First-principles data

We ran LDA on Hf2S in P63/mmc (at 8 GPa) (remark: doubtful: the average over energy may be far from the value at the Fermi level itself, and can even change the other way) and found that its density of states within about 0.2 eV of the Fermi level is 0.412 states/eV per atom.
We ran PW91 on Pb2TiNbO6 in P4/mmm, #123 and found that its density of states within about 0.2 eV of the Fermi level is 0.256 states/eV per atom.
We ran PBEsol on RuNi3GeSi3 in Pm, #6 and found that its density of states within about 0.2 eV of the Fermi level is 0.244 states/eV per atom.
When AgIn in P4/mmm, #123 ((110)-plane biaxial strain: +2%) is calculated with PBEsol+D3(BJ), the density of states within about 0.2 eV of the Fermi level is 0.341 states/eV per atom and the mean Fermi velocity is 12.16 10⁵ m/s.
We ran PBE on AgCo2Ni in I4/mmm, #139 (in the FeCo2Ni lattice) and found that its density of states within about 0.2 eV of the Fermi level is 1.208 states/eV per atom, its mean Fermi velocity is 2.718 10⁵ m/s, its spin polarisation near the Fermi level is -76.05 % and its largest spin moment on one atom is 1.616 μB.
We ran PBE on AgLiO in P4/mmm (at 2.5 GPa) and found that its density of states within about 0.2 eV of the Fermi level is 0.110 states/eV per atom.
We ran LDA on NaCl-type HfC (under biaxial strain of -2.4% in the (001) plane, other dimensions fixed) and found that its density of states within about 0.2 eV of the Fermi level is 0.145 states/eV per atom.
When AuCuIn in Cmcm (+2% biaxial strain in the (001) plane, other dimensions held) is calculated with PBE, the density of states within about 0.2 eV of the Fermi level is 0.284 states/eV per atom, the energy relative to the unstrained cell is 7.134 meV/atom and the mean in-plane stress, positive in tension is 3.339 GPa.
When NiGe in P2_13, #198 is calculated with revTPSS, the density of states within about 0.2 eV of the Fermi level is 0.381 states/eV per atom.
We ran PBE on Ag2InSn in Cmmm, #65 ((010)-plane biaxial strain: +2%) (remark: doubtful) and found that its density of states within about 0.2 eV of the Fermi level is 0.355 states/eV per atom.
We ran LDA on WPF in P-6m2, #187 and found that its density of states within about 0.2 eV of the Fermi level is 0.903 states/eV per atom.
When SrBi3 in Pm-3m, #221 (in the CaBi3 lattice) is calculated with PBEsol (remark: doubtful), the density of states within about 0.2 eV of the Fermi level is 0.466 states/eV per atom and the mean Fermi velocity is 9.492 10⁵ m/s.
We ran AM05 on Ni3SnBi in P-6m2, #187 and found that its density of states within about 0.2 eV of the Fermi level is 0.617 states/eV per atom.
We ran PBEsol on NiSi in Pmmn, #59 and found that its density of states within about 0.2 eV of the Fermi level is 0.274 states/eV per atom and its mean Fermi velocity is 5.909 10⁵ m/s.
We ran LDA on TiPtS2Se2 in P3m1 (on the lattice of ZrPtS2Se2) (remark: doubtful) and found that its density of states within about 0.2 eV of the Fermi level is 0.356 states/eV per atom.
We ran WC on ScAg2 in I4/mmm, #139 and found that its density of states within about 0.2 eV of the Fermi level is 0.421 states/eV per atom and its mean Fermi velocity is 5.015 10⁵ m/s.